CdINaTe in No. 160; r2SCAN; enthalpy of formation: -0.9 eV atom⁻¹